Computed values

Within r²SCAN, an O atom (bonded to 3 In and 1 Ga; 2.75 Å from the defect) at interstitial H (charge -1; as a hydroxyl; nearest metals Ga at 2.3 Å, In at 2.7 Å, Zn at 2.7 Å, In at 2.9 Å and In at 3.0 Å) in amorphous indium gallium zinc oxide with an atomic ratio of In:Ga:Zn = 2:1:3 (remark: such values missed their lab check; a learned potential made the glass; the structure isn't a minimum in HSE06; it may ionize in a larger cell; metals trap two of the electrons, and in HSE06 such forms are almost never as stable as charge +1) is found to have a ¹⁷O QCC (C_Q) of 1.68 MHz and a quadrupole asymmetry parameter η of 0.89.
Within HSE06 on r2SCAN geometries, an O atom (bonded to 1 Ga and 2 Zn; to 1 Ga and 3 Zn without the defect; 2.78 Å from the defect) at interstitial H (charge -1; as H on metal; nearest metals Zn at 1.6 Å, Ga at 1.7 Å, Ga at 3.1 Å, Zn at 3.2 Å and Zn at 3.4 Å) in Ga-Zn-O in the amorphous phase (Ga:Zn at. ratio 1:5) (remark: such values missed their lab check; a learned potential made the glass; usually not the lowest form at this charge) is found to have a ¹⁷O QCC (C_Q) of 4.44 MHz.
An O atom (bonded to 3 Ga and 1 Zn; 3.79 Å from the defect) at interstitial H (charge +1; as a hydroxyl; nearest metals Ga at 2.3 Å, Zn at 2.6 Å, Zn at 2.6 Å, Ga at 3.1 Å and Zn at 3.1 Å) in Ga-Zn-O in the amorphous phase (Ga:Zn at. ratio 2:1) was studied in HSE06 on r2SCAN geometries (remark: such values missed their lab check; a learned potential made the glass; the sign means little, as η is near 1), where its ¹⁷O QCC (C_Q) equals 2.58 MHz.
An O atom (bonded to 3 In and 1 Zn at 2.04 to 2.36 Å) in amorphous indium gallium zinc oxide with an atomic ratio of In:Ga:Zn = 5:1:6 (quenched structure 7, no defects) was studied in LAK on r2SCAN geometries (remark: such values missed their lab check; a learned potential made the glass; the sign means little, as η is near 1), where its ¹⁷O QCC (C_Q) equals 2.31 MHz.
An O atom (bonded to 2 In and 1 Ga; 3.78 Å from the defect) at an O vacancy (charge 0; the missing O was bonded to 3 In and 1 Ga; nearest metals In at 1.7 Å, In at 2.0 Å, Ga at 2.4 Å, In at 2.7 Å and In at 3.6 Å) in amorphous In-Ga oxide (In:Ga = 3:1) was studied in HSE06 on r2SCAN geometries (remark: such values missed their lab check; a learned potential made the glass), where its ¹⁷O QCC (C_Q) equals 5.95 MHz.
Within HSE06 on r2SCAN geometries, an O atom (bonded to 4 Zn; 3.02 Å from the defect) at two interstitial H from a split H2 (charge 0; as one H on metal and a hydroxyl; the metals nearest to either H are Zn at 1.6 Å, Zn at 1.7 Å, In at 2.6 Å, Zn at 2.6 Å and In at 2.6 Å) in amorphous In-Zn oxide (In:Zn = 2:1) (remark: such values missed their lab check; a learned potential made the glass) is found to have a ¹⁷O QCC (C_Q) of 1.14 MHz.
Within LAK on r2SCAN geometries, an O atom (bonded to 1 In and 2 Ga; 2.76 Å from the defect) at an O vacancy (charge 0; the missing O was bonded to 3 Ga; nearest metals Ga at 1.4 Å, Ga at 1.7 Å, Ga at 2.8 Å, Ga at 3.1 Å and Ga at 3.3 Å) in In-Ga-O in the amorphous phase (In:Ga at. ratio 1:5) (remark: such values missed their lab check; a learned potential made the glass; includes a lasting rearrangement of the glass) is found to have a ¹⁷O QCC (C_Q) of 5.79 MHz.
Within LAK on r2SCAN geometries, an O atom (bonded to 2 Ga and 1 Zn; 3.34 Å from the defect) at an O vacancy with one H 2.3 Å away (charge -1; as H on metal; the missing O was bonded to 2 In and 2 Zn; the metals nearest to the vacant site are Zn at 1.6 Å, In at 1.8 Å, Zn at 1.9 Å, In at 2.3 Å and Ga at 3.4 Å) in a-InGaZnO$_{4}$ (cooling rate 270 K/ps) (remark: such values missed their lab check; a learned potential made the glass; it may ionize in a larger cell; metals trap two of the electrons, and in HSE06 such forms are almost never as stable as charge +1) is found to have a ¹⁷O QCC (C_Q) of 5.26 MHz.
Within LAK on r2SCAN geometries, an O atom (bonded to 1 In and 2 Ga; 3.05 Å from the defect) at interstitial H (charge -1; as a hydroxyl; nearest metals Ga at 2.4 Å, Ga at 2.7 Å, Ga at 2.7 Å, In at 2.7 Å and In at 2.8 Å) in amorphous indium gallium zinc oxide with an atomic ratio of In:Ga:Zn = 1:3:2 (remark: such values missed their lab check; a learned potential made the glass; metals trap two of the electrons, and in HSE06 such forms are almost never as stable as charge +1) is found to have a ¹⁷O QCC (C_Q) of 4.33 MHz.
Within HSE06 on r2SCAN geometries, an O atom (bonded to 1 In and 2 Ga; 3.08 Å from the defect) at interstitial H (charge -1; as a hydroxyl; nearest metals Ga at 2.5 Å, Ga at 2.6 Å, In at 2.7 Å, In at 3.2 Å and Ga at 3.2 Å) in amorphous In-Ga oxide (In:Ga = 1:2) (remark: such values missed their lab check; a learned potential made the glass; metals trap two of the electrons, and in HSE06 such forms are almost never as stable as charge +1) is found to have a ¹⁷O QCC (C_Q) of 5.76 MHz.
An O atom (bonded to 1 In, 1 Ga and 1 Zn; 2.81 Å from the defect) at an O vacancy holding one H (charge -1; as H on metal; the missing O was bonded to 2 In and 2 Zn; nearest metals Zn at 1.7 Å, In at 1.9 Å, Zn at 2.2 Å, In at 2.4 Å and Zn at 3.3 Å) in amorphous indium gallium zinc oxide with an atomic ratio of In:Ga:Zn = 3:1:1 was studied in r²SCAN (remark: such values missed their lab check; a learned potential made the glass; it may ionize in a larger cell; metals trap two of the electrons, and in HSE06 such forms are almost never as stable as charge +1; the sign means little, as η is near 1), where its ¹⁷O QCC (C_Q) equals 3.01 MHz and its quadrupole asymmetry parameter η equals 0.91.
Within LAK on r2SCAN geometries, an O atom (bonded to 4 Zn at 1.95 to 2.00 Å) in amorphous Ga-Zn oxide (Ga:Zn = 1:2) (defect-free, quenched sample 6) (remark: such values missed their lab check; a learned potential made the glass) is found to have a ¹⁷O QCC (C_Q) of -0.79 MHz.